{"compound": "CsKCu2C4", "space_group": "P4/mmm", "method": "SevenNet-0 (machine-learned potential)", "elastic stiffness coefficient c44 [GPa]": 2.94, "ν_VRH": 0.257}
{"compound": "Ba3ZnAs2O", "space_group": "P4/mmm", "method": "SevenNet-l3i5 (machine-learned potential)", "elastic stiffness coefficient c44 [GPa]": 4.59, "ν_VRH": 0.316, "speed of sound (longitudinal, polycrystalline) [km s⁻¹]": 2.962, "transverse acoustic velocity v_T in polycrystalline form [km s⁻¹]": 1.537, "Θ_D (elastic) [K]": 158.4}
{"compound": "AgCl3", "space_group": "R-3m", "method": "PET-OMat-S (machine-learned potential)", "elastic stiffness coefficient c44 [GPa]": 1.56, "ν_VRH": 0.422}
{"compound": "gold germanide (Au2Ge)", "space_group": "Fm-3m", "system": "at the lattice parameters of Au2Si", "method": "r²SCAN", "elastic stiffness coefficient c44 [GPa]": 21.26, "ν_VRH": 0.443, "speed of sound (longitudinal, polycrystalline) [km s⁻¹]": 3.629, "transverse acoustic velocity v_T in polycrystalline form [km s⁻¹]": 1.166, "Θ_D (elastic) [K]": 151.2}
{"compound": "UGeS", "space_group": "I4/mmm", "method": "MACE-MPA-0 (machine-learned potential)", "elastic stiffness coefficient c44 [GPa]": 64.09, "ν_VRH": 0.204, "speed of sound (longitudinal, polycrystalline) [km s⁻¹]": 4.269, "transverse acoustic velocity v_T in polycrystalline form [km s⁻¹]": 2.604, "Θ_D (elastic) [K]": 316.6}
{"compound": "gold scandium oxide (AuScO2)", "space_group": "R-3m", "method": "SevenNet-l3i5 (machine-learned potential)", "elastic stiffness coefficient c44 [GPa]": 18.78, "ν_VRH": 0.378, "speed of sound (longitudinal, polycrystalline) [km s⁻¹]": 4.737, "transverse acoustic velocity v_T in polycrystalline form [km s⁻¹]": 2.099, "Θ_D (elastic) [K]": 290.7}
{"compound": "Ti2GaAl3", "space_group": "R-3m", "system": "on the lattice of Hf2GaAl3", "method": "HSE", "elastic stiffness coefficient c44 [GPa]": 77.11, "ν_VRH": 0.147, "speed of sound (longitudinal, polycrystalline) [km s⁻¹]": 6.804, "transverse acoustic velocity v_T in polycrystalline form [km s⁻¹]": 4.378, "Θ_D (elastic) [K]": 556.3}
{"compound": "Co2IrNi intermetallic", "space_group": "P4/mmm", "method": "MACE-MPA-0 (machine-learned potential)", "elastic stiffness coefficient c44 [GPa]": 151.9, "ν_VRH": 0.268, "speed of sound (longitudinal, polycrystalline) [km s⁻¹]": 5.588, "transverse acoustic velocity v_T in polycrystalline form [km s⁻¹]": 3.145, "Θ_D (elastic) [K]": 455.1}
{"compound": "Sc3Pd2Al4", "space_group": "P-6", "system": "on the lattice of Sc3Pd2In4", "method": "PET-OMAD-S (machine-learned potential)", "elastic stiffness coefficient c44 [GPa]": 53.72, "ν_VRH": 0.240, "speed of sound (longitudinal, polycrystalline) [km s⁻¹]": 4.887, "transverse acoustic velocity v_T in polycrystalline form [km s⁻¹]": 2.859, "Θ_D (elastic) [K]": 348.1}
{"compound": "Ni8CuAg", "space_group": "P4/m", "method": "MACE-MPA-0 (machine-learned potential)", "elastic stiffness coefficient c44 [GPa]": 109.8, "ν_VRH": 0.321, "speed of sound (longitudinal, polycrystalline) [km s⁻¹]": 5.421, "transverse acoustic velocity v_T in polycrystalline form [km s⁻¹]": 2.786, "Θ_D (elastic) [K]": 409.5}
{"compound": "TiRuRhTl intermetallic", "space_group": "F-43m", "method": "r²SCAN", "elastic stiffness coefficient c44 [GPa]": 85.26, "ν_VRH": 0.331, "speed of sound (longitudinal, polycrystalline) [km s⁻¹]": 5.033, "transverse acoustic velocity v_T in polycrystalline form [km s⁻¹]": 2.531, "Θ_D (elastic) [K]": 336.2}
{"compound": "Ga2Al2BP5", "space_group": "R3m", "method": "PET-OMAD-S (machine-learned potential)", "elastic stiffness coefficient c44 [GPa]": 43.33, "ν_VRH": 0.271, "hardness (Vickers, empirical estimate) [GPa]": 7.280, "speed of sound (longitudinal, polycrystalline) [km s⁻¹]": 6.896, "transverse acoustic velocity v_T in polycrystalline form [km s⁻¹]": 3.865, "Θ_D (elastic) [K]": 484.4}
{"compound": "chromium nickel gold nitride (CrNi2AuN)", "space_group": "P4/mmm", "method": "r²SCAN", "remark": "not the ground state; doubtful", "elastic stiffness coefficient c44 [GPa]": 68.27, "ν_VRH": 0.334, "speed of sound (longitudinal, polycrystalline) [km s⁻¹]": 5.258, "transverse acoustic velocity v_T in polycrystalline form [km s⁻¹]": 2.623, "Θ_D (elastic) [K]": 386.4}
{"compound": "Sr3Al intermetallic", "space_group": "P4/mmm", "method": "PET-OMat-S (machine-learned potential)", "elastic stiffness coefficient c44 [GPa]": 12.19, "ν_VRH": 0.243, "speed of sound (longitudinal, polycrystalline) [km s⁻¹]": 3.260, "transverse acoustic velocity v_T in polycrystalline form [km s⁻¹]": 1.899, "Θ_D (elastic) [K]": 179.7}
{"compound": "lanthanum iridium cobalt silicide (LaIrCoSi2)", "space_group": "I-4m2", "method": "MACE-MPA-0 (machine-learned potential)", "elastic stiffness coefficient c44 [GPa]": 83.74, "ν_VRH": 0.264, "speed of sound (longitudinal, polycrystalline) [km s⁻¹]": 5.057, "transverse acoustic velocity v_T in polycrystalline form [km s⁻¹]": 2.865, "Θ_D (elastic) [K]": 368.9}
{"compound": "Cd7ZnSeTe7", "space_group": "R3m", "method": "MACE-MPA-0 (machine-learned potential)", "elastic stiffness coefficient c44 [GPa]": 10.55, "ν_VRH": 0.339, "speed of sound (longitudinal, polycrystalline) [km s⁻¹]": 3.095, "transverse acoustic velocity v_T in polycrystalline form [km s⁻¹]": 1.527, "Θ_D (elastic) [K]": 155.9}